{"compound": "interstitial H near the interface of SiO₂ on Si₀.₅Ge₀.₅(001) strained to Si", "system": "amorphous SiO₂ layer, 1.1 Å away from interface 2, bonded to 1 oxygen when the charge is +1 and to 1 silicon when it is -1", "method": "HSE", "remark": "one site in one model; its rebonding leaves an atom further out short of a bond; this method missed its lab check", "(0/-1) charge transition level above the a-SiO₂ VBM [eV]": 4.92, "EC − Et (0/-1, a-SiO₂) [eV]": 2.56}
{"compound": "ordered In₀.₅Al₀.₅P", "space_group": "P4̄m2", "system": "As atom occupying an In lattice site (AsIn), Δμi = 0 for all elements, relative to the elemental phases", "method": "rev-vdW-DF2 with HSE06 band edges", "remark": "not checked against measurements", "defect formation energy E^f for a mid-gap Fermi level [eV]": 1.71, "most stable charge state with the Fermi level at midgap [e]": 0.00}
{"compound": "*HCHO → *CH₂ + *O on PF₃*-precovered Mo(110), 3.6 PF₃* nm⁻²", "system": "surface cell area 1.12 nm²", "method": "r2SCAN+rVV10//rev-vdW-DF2", "remark": "the same calculation in rev-vdW-DF2 missed its lab check on clean surfaces' barriers; any barrier to entering the layer is left out", "ETS relative to the gas-phase reactant [eV]": -2.17}
{"compound": "a shorted capacitor of polar (Pca21) Hf0.5Zr0.5O2 (111) between Ru(0001) electrodes", "system": "6 cation planes thick, ordered alloy, hcp Ru strained to fit the film, abrupt single-domain model, polarization counted from cubic fluorite, with Mo in place of the metal of the electrode's first plane at its top interface, polarized toward the top interface, at the interface that the polarization points toward", "method": "r2SCAN+rVV10", "remark": "not checked against measurements", "surface density of contacts between the film's O and the electrode's Mo [per nm²]": 17.7, "minimum distance between O in the film and Mo in the electrode [Å]": 2.16, "interatomic distance averaged over O(film)···Mo(electrode) contacts [Å]": 2.26, "surface density of contacts between the film's Zr and the electrode's Mo [per nm²]": 19.9, "minimum distance between Zr in the film and Mo in the electrode [Å]": 2.83, "interatomic distance averaged over Zr(film)···Mo(electrode) contacts [Å]": 3.36}
{"compound": "the gas-phase addition Ta((CH3)3CN)(N(CH3)2)3 + SiH2Cl2 → Ta(SiH2ClNC(CH3)3)(N(CH3)2)3Cl", "method": "ωB97X-D3(BJ)", "298 K reaction entropy at 1 bar [J/(mol K)]": -204.2, "change in zero-point energy on reaction [kJ mol⁻¹]": 13.1}
{"compound": "ordered Hf₀.₅Zr₀.₅O₂", "space_group": "Pc", "system": "La–Sc complex (LaHf–ScHf), polar orthorhombic phase, Hf and Zr in alternate (001) planes, charge -1, spin 1/2, about C1 symmetry, nucleus: Hf with 7 O at 2.05 to 2.20 Å, 3.12 Å from the atom with the most spin", "method": "r2SCAN on HSE06 geometries", "remark": "this charge is never the stable one; the isotropic part lacks core polarization", "Hf-177 isotropic HFCC [MHz]": -8.76, "dipolar ¹⁷⁷Hf hyperfine coupling constant T (A∥ = a_iso + 2T) [MHz]": -0.28}
{"compound": "wurtzite aluminium nitride", "space_group": "P6₃mc", "system": "Ga–H complex (Ga_Al–Hᵢ), charge 0, spin 1/2, about Cs symmetry, nucleus: Ga with 4 N at 1.94 to 1.95 Å, part of the defect, 2.46 Å from the atom with the most spin", "method": "HSE", "remark": "this charge is never the stable one; the isotropic part lacks core polarization", "Fermi contact term for ⁶⁹Ga [MHz]": 18.4, "axial hyperfine coupling constant b of ⁶⁹Ga (with A∥ = a + 2b) [MHz]": 1.35}
{"compound": "La₂O₃(0001) (hexagonal, hydroxylated, 10.0 OH/nm²)", "system": "surface O atom (bonded to 2 La, and to Si of the adsorbate; 0.1 Å above the adsorbate-free surface's top heavy atom) beside reacted SiHCl3 (split into Cl2HSi (on O) and Cl (on La)), surface coverage 0.83 nm⁻²", "method": "PBEsol ΔSCF on r2SCAN+rVV10 geometries", "remark": "its lab check passed, but had no case like this; one of several forms of this termination; the surface is metastable, as it has a lower form; other products may be lower; a little less sure, as it converged slowly", "O 1s BE (vs. E_vac of the adsorbate-free surface, one-point calibration to experiment) [eV]": 534.57}
{"compound": "(V_O + 2F) near the interface of 4H-SiC(0001) with overlying Al₂O₃", "system": "0.8 Å into the amorphous Al₂O₃ from interface 1, the Si face (0001) of 4H-SiC against Al₂O₃", "method": "r²SCAN", "remark": "one site in one model; includes a wider rearrangement of the stack; not checked against measurements", "energy required to remove 2 F as free atoms, with the charge staying at 0 [eV]": 11.29, "binding energy (positive if bound) relative to 2 free F atoms (Fermi level at mid-gap of 4H-SiC) [eV]": 11.29, "binding energy (positive if bound) relative to 2 free F atoms (Fermi level at the CBM of 4H-SiC) [eV]": 11.29}
{"compound": "m-hafnium(IV) oxide", "system": "Si–Zr complex (SiHf–ZrHf), charge -1, C1 symmetry, local vibrational mode: the highest of 2, mainly a stretch of O-Si", "method": "r²SCAN", "remark": "its lab check passed, but had no case like this", "²⁸Si→³⁰Si isotope shift of the harmonic frequency for the defect's Si atom [1/cm]": -4.1, "harmonic wavenumber shift Δν for ¹⁸O-for-¹⁶O substitution at one oxygen atom 1.67 Å from the defect's silicon [1/cm]": -34.0}
{"compound": "tungsten silicide (WSi₂)", "space_group": "I4/mmm", "system": "migration of the H interstitial", "method": "PBEsol on rescaled r2SCAN geometries", "remark": "not checked against measurements", "migration barrier for 3D diffusion without ZPE correction [eV]": 0.78, "migration energy Em for three-dimensional diffusion including r2SCAN ZPE [eV]": 0.75}
{"compound": "antiparallel bilayer of GaSe-type InTe sliding from AbbA BaaB to AbbA CbbC stacking", "system": "stacking notation starts at the bottom, capitals mark anions", "method": "DFT-LDA", "remark": "not checked against measurements", "in-plane lattice constant held at the single-layer value [Å]": 4.236, "barrier to interlayer sliding starting from AbbA CbbC stacking [meV per unit cell]": 35.82, "sliding barrier per area (out of AbbA CbbC stacking) [meV/Å²]": 2.305, "energy barrier to sliding out of AbbA BaaB stacking [meV per unit cell]": 23.21, "peak interlayer shear stress (out of AbbA CbbC stacking) [MPa]": 499}
{"compound": "bare wurtzite ZnO(10-10)", "system": "reaction TiCl3* → TiCl2* + Cl* (further dissociation; following TiCl4 → TiCl3* + Cl*; the grafted Ti is bonded to two O of the surface), 1.34 nm² cell", "method": "r2SCAN+rVV10", "remark": "not checked against measurements", "Ea [eV]": 0.34, "activation energy of the reverse reaction [eV]": 0.98}
{"compound": "W", "space_group": "Im-3m", "system": "step along [010] on the (100) surface, unreconstructed, one layer high, from the vicinal (901) surface with terraces 14.2 Å wide", "method": "RPBE on rescaled PBEsol geometries", "remark": "the same calculation in r2SCAN+rVV10 missed its lab check; not converged with the slab's thickness or the k-mesh; the unreconstructed terrace may be unstable against steps", "step energy per repeat unit along the edge [meV]": -103, "step line energy [meV/Å]": -32.2}
{"compound": "subsurface nitrogen occupying an interstitial position in Cu(100)", "system": "adsorbate density 5.1 N nm⁻² (3/cell), lowest-energy position of the weakest-bound atom for depths from 2.15 to 4.3 Å, remaining adsorbates on the surface", "method": "rev-vdW-DF2", "N z-coordinate relative to the top atoms of the clean slab (positive towards vacuum) [Å]": -3.41, "closest nitrogen–copper contact distance [Å]": 1.90, "minimum separation between this N and the remaining N adatoms [Å]": 3.91, "partial charge on N from Bader analysis [e]": -1.12}
{"compound": "clean Co(0001) surface", "system": "intact adsorbed BCl3, surface coverage 1.19 nm⁻²", "method": "r2SCAN on r2SCAN+rVV10 geometries", "remark": "at best metastable, as a reacted form is lower", "work function of the adsorbate-covered surface [eV]": 4.66}